Calculated properties

gas-phase dissociative ionization e⁻ + InMe2(nPr) → InMe2 + nPr⁺ (rearranged) + 2 e⁻ by PBE0-D3(BJ)//ωB97X-D3(BJ) (remark: not checked against measurements) → thermochemical threshold energy at 0 K 9.60 eV
gas-phase EI fragmentation pathway SiHClBrI + e⁻ → SiHClBr + I⁺ + 2e⁻ by r²SCAN-D4//ωB97X-D3(BJ) (remark: not checked against measurements) → thermochemical threshold energy at 0 K 13.37 eV
electron-attachment-induced fragmentation of vapor-phase RuOF₃ into RuF₃⁻ and neutral O by r²SCAN-D4//ωB97X-D3(BJ) (remark: not checked against measurements) → thermochemical threshold energy at 0 K 1.79 eV
gas-phase ion-pair formation e⁻ + Zr(OMe)2 → Zr(OMe)⁺ + OCH3⁻ + e⁻ by PBE0-D3(BJ)//ωB97X-D3(BJ) (remark: not checked against measurements; a ground state's spin is unsure) → thermochemical threshold energy at 0 K 9.28 eV
reaction YCl₃(C₂H₄)(g) + e⁻ → YCl₂(C₂H₄)⁺(g) + Cl(g) + 2e⁻ by ωB97M-V//ωB97X-D3(BJ) (remark: not checked against measurements) → thermochemical threshold energy at 0 K 11.41 eV
electron-attachment-induced fragmentation of vapor-phase MoSCl₃ into MoSCl₂⁻ and neutral Cl by r²SCAN-D4//ωB97X-D3(BJ) (remark: not checked against measurements) → thermochemical threshold energy at 0 K 1.21 eV
gas-phase dissociative electron attachment e⁻ + AlCpH → AlH⁻ + Cp by PBE0-D3(BJ)//ωB97X-D3(BJ) (remark: not checked against measurements) → thermochemical threshold energy at 0 K 1.97 eV
gas-phase dissociative ionization e⁻ + Hf(NEt2)4 → Hf(NEt2)3 + NEt2⁺ (rearranged) + 2 e⁻ by PBE0-D3(BJ)//ωB97X-D3(BJ) (remark: not checked against measurements) → thermochemical threshold energy at 0 K 9.09 eV
dissociative electron capture by WBr yielding W⁻ + Br in the gas phase by r²SCAN-D4//ωB97X-D3(BJ) (remark: not checked against measurements) → thermochemical threshold energy at 0 K 2.95 eV
dipolar dissociation (DD) channel e⁻ + IrO₂Cl₂ → O⁻ + [IrOCl₂]⁺ + e⁻ (gas phase) by CCSD(T)//ωB97X-D3(BJ) (remark: not checked against measurements; some of this molecule's thresholds have a large triples correction) → thermochemical threshold energy at 0 K 11.37 eV
gas-phase dissociative electron attachment e⁻ + Zr(MeCp)2(OMe) → Zr(MeCp)(OMe)⁻ + MeCp by B2GP-PLYP-D3(BJ)//ωB97X-D3(BJ) (remark: not checked against measurements; a ground state's spin is unsure; spin-contaminated) → thermochemical threshold energy at 0 K 4.37 eV
neutral loss of SH on electron ionization of gaseous GeH₃(SH) (products: GeH₃⁺ + SH + 2 e⁻) by CCSD(T)//ωB97X-D3(BJ) (remark: not checked against measurements) → thermochemical threshold energy at 0 K 11.26 eV
gas-phase dissociative electron attachment e⁻ + Ti(NH2)2(NMe2) → Ti(NH2)(NMe2)⁻ + NH2 by ωB97M-V//ωB97X-D3(BJ) (remark: not checked against measurements) → thermochemical threshold energy at 0 K 3.71 eV
gas-phase ion-pair formation e⁻ + CH2(SiMe3)2 → (CH3)2SiCH2Si(CH3)3⁺ (rearranged) + CH3⁻ + e⁻, parent molecule: bis(trimethylsilyl)methane by PBE0-D3(BJ)//ωB97X-D3(BJ) (remark: not checked against measurements) → thermochemical threshold energy at 0 K 9.49 eV
gas-phase EI fragmentation pathway ScCl₂(NCO) + e⁻ → ScCl(NCO) + Cl⁺ + 2e⁻ by ωB97M-V//ωB97X-D3(BJ) (remark: not checked against measurements) → thermochemical threshold energy at 0 K 18.18 eV
gas-phase dissociative ionization e⁻ + TiCpF2 → TiF2 + Cp⁺ + 2 e⁻ by PBE0-D3(BJ)//ωB97X-D3(BJ) (remark: not checked against measurements) → thermochemical threshold energy at 0 K 12.33 eV
gas-phase dissociative ionization e⁻ + PCl2(NHtBu) → PCl(NHtBu) + Cl⁺ + 2 e⁻ by B2GP-PLYP-D3(BJ)//ωB97X-D3(BJ) (remark: not checked against measurements) → thermochemical threshold energy at 0 K 16.28 eV
neutral loss of NH₂ on electron ionization of gaseous SnF(NH₂) (products: SnF⁺ + NH₂ + 2 e⁻) by r²SCAN-D4//ωB97X-D3(BJ) (remark: not checked against measurements) → thermochemical threshold energy at 0 K 10.58 eV
gas-phase EI fragmentation pathway MoOF₃ + e⁻ → MoOF₂ + F⁺ + 2e⁻ by CCSD(T)//ωB97X-D3(BJ) (remark: not checked against measurements; some of this molecule's thresholds have a large triples correction) → thermochemical threshold energy at 0 K 21.93 eV
the gas-phase dissociative electron attachment e⁻ + PCl2(OEt) → PCl2 + OEt⁻ by PBE0-D3(BJ)//ωB97X-D3(BJ) (remark: not checked against measurements) → thermochemical threshold energy at 0 K 2.05 eV
the gas-phase ion-pair formation e⁻ + InF(OH) → InF⁺ + OH⁻ + e⁻ by ωB97M-V//ωB97X-D3(BJ) (remark: not checked against measurements) → thermochemical threshold energy at 0 K 9.78 eV
dissociative electron attachment to gas-phase CI₄ yielding I⁻ and CI₃ by PBE0-D3(BJ)//ωB97X-D3(BJ) (remark: not checked against measurements) → thermochemical threshold energy at 0 K -1.47 eV
gas-phase dissociative electron attachment e⁻ + c-C3F6O → C2F3O (SMILES F[C]1OC1(F)F) + CF3⁻, parent molecule: hexafluoropropylene oxide by r²SCAN-D4//ωB97X-D3(BJ) (remark: not checked against measurements) → thermochemical threshold energy at 0 K 2.35 eV
the gas-phase dissociative electron attachment e⁻ + SiH2=NH → SiHNH⁻ + H, parent molecule: silanimine by B2GP-PLYP-D3(BJ)//ωB97X-D3(BJ) (remark: not checked against measurements) → thermochemical threshold energy at 0 K 1.75 eV
gas-phase dissociative ionization e⁻ + ReO(OMe) → Re(OMe)⁺ + O + 2 e⁻ by PBE0-D3(BJ)//ωB97X-D3(BJ) (remark: not checked against measurements) → thermochemical threshold energy at 0 K 14.05 eV
dissociative ionization of gaseous AuCl(N₂) by electron impact to give AuCl + N₂⁺ + 2 e⁻ by CCSD(T)//ωB97X-D3(BJ) (remark: not checked against measurements) → thermochemical threshold energy at 0 K 16.73 eV
gas-phase ion-pair formation e⁻ + CuH(acac) → Cu(acac)⁺ + H⁻ + e⁻, acac: acetylacetonato by r²SCAN-D4//ωB97X-D3(BJ) (remark: not checked against measurements) → thermochemical threshold energy at 0 K 8.83 eV
dipolar dissociation (DD) channel e⁻ + GaFBr₂ → F⁻ + [GaBr₂]⁺ + e⁻ (gas phase) by PBE0-D3(BJ)//ωB97X-D3(BJ) (remark: not checked against measurements) → thermochemical threshold energy at 0 K 9.57 eV
the gas-phase dissociative electron attachment e⁻ + TeOF4 → TeF4 + O⁻ by CCSD(T)//ωB97X-D3(BJ) (remark: not checked against measurements) → thermochemical threshold energy at 0 K 0.57 eV
gas-phase dissociative ionization e⁻ + Hdmamp → (CH3)2NCH2C(CH3)2 + OH⁺ + 2 e⁻, parent molecule: 1-dimethylamino-2-methyl-2-propanol by PBE0-D3(BJ)//ωB97X-D3(BJ) → thermochemical threshold energy at 0 K 16.78 eV
electron-attachment-induced fragmentation of vapor-phase SO₂Cl₂ into SO₂Cl⁻ and neutral Cl by PBE0-D3(BJ)//ωB97X-D3(BJ) (remark: not checked against measurements) → thermochemical threshold energy at 0 K -1.42 eV
gas-phase dissociative ionization e⁻ + HfCl(OMe) → HfCl⁺ + OCH3 + 2 e⁻ by PBE0-D3(BJ)//ωB97X-D3(BJ) (remark: not checked against measurements; the spin-orbit correction may lower a closed shell slightly too much) → thermochemical threshold energy at 0 K 12.07 eV